DFT results

r²SCAN+rVV10 run on hexafluoroacetylacetone (enol) adsorbed on bare Ru(0001), coverage 0.99 per nm², intact finished: net Bader charge on the adsorbate = -1.08 e, work function change on adsorption = 0.08 eV
r²SCAN+rVV10 run on Si(nPr)(OMe)3 adsorbed on amorphous SiO2 with 4.1 OH per nm², undissociated, 0.69 molecules/nm² (remark: one small patch, and a learned potential made the glass; the surface is metastable, as it has a lower form) finished: net Bader charge on the adsorbate = 0.08 e, vacuum level shift on adsorption = -0.29 eV
r²SCAN+rVV10 run on H2S adsorbed on Mo(110), with half a layer of O in threefold hollows (2×1), coverage 0.89 per nm², intact (remark: at best metastable, as a reacted form is lower in r2SCAN+rVV10) finished: net Bader charge on the adsorbate = 0.12 e, work function change on adsorption = -0.59 eV